Calculated properties

Compound	Space group	System	Theory	Remark	Result
InP doped to 10^17.05 cm⁻³ with zinc and grown at 800 °C with the anion chemical potential a fraction 0.7 of the way from the anion-poor to the anion-rich limit	-	-	VASP (PBEsol)	-	log₁₀(p/cm⁻³) 17.03; log10 of the number of compensating elementary charges per cm³ 14.62; solid solubility as log10(atoms/cm³) 19.32; chemical-potential supersaturation -0.611 eV
Ge: the Ge(001) surface with 1 Cl, 1 Ge, 1 S and 2 H added, structure 006b98	-	-	our DFT code (PBEsol)	-	energy relative to the initial configuration -2.87 eV
Si: silicon with 1 C and 2 Si added, in charge state +2, structure 515456	-	-	our DFT code (PBEsol)	-	energy relative to the initial configuration -2.69 eV
ZnSe doped to 10^19.5 cm⁻³ with lithium and grown at 1000 °C with the anion chemical potential a fraction 0.8 of the way from the anion-poor to the anion-rich limit	-	-	our DFT code (r²SCAN)	in holes, at the solubility limit	log10 of the doping limit per cubic centimeter 19.76
CaAu(101) surface	Pnma	-	DFT (PBE)	-	E_surf 0.7 J/m²
vacant triply coordinated oxygen site next to a single Sr atom in HfO2 with Δμ(O) set to −4 eV	-	-	VASP (PBEsol, Makov-Payne)	Fermi level 2 eV below the conduction edge	formation energy 2.56 eV
Zn2GaSe3I	P1	-	r²SCAN+rVV10	-	ΔE_f -0.7 eV atom⁻¹
HoAl2	Fd-3m	-	r2SCAN meta-GGA	-	ΔE_f -0.6 eV atom⁻¹
CoNbO4	C2/m	-	r²SCAN+rVV10	-	theoretical density 5.13 g/cm^3; energy above the convex hull of competing phases 54 meV/atom; cohesive energy 6.09 eV atom⁻¹
KIrTe2	R-3m	-	HSE06 hybrid DFT	-	calculated min. direct gap 1.73 eV
Ni5Zn3Ge2	R-3m	-	r2SCAN meta-GGA	-	theoretical density 8.96 g/cm^3; energy above the convex hull of competing phases 28 meV/atom; cohesive energy 3.77 eV atom⁻¹; DOS at the Fermi level 0.48 per eV per atom
Mg3HfB4	P-6m2	-	DFT (PBEsol)	-	net spin moment 0.0 μB per atom
Cs2NaSbCl6 double perovskite	Fm-3m	-	r²SCAN+rVV10	-	net spin moment 0.0 μB per atom
KInO2	R-3m	-	optB86b-vdW	-	ΔE_f -1.8 eV atom⁻¹
BaMgPt	Pnma	(102) surface	r2SCAN meta-GGA	-	E_surf 0.6 J/m²
ZrSnBr6	P312	neutral bromine vacancy	r²SCAN+rVV10	-	net magnetic moment of the vacancy supercell relative to the pristine supercell 1 Bohr magnetons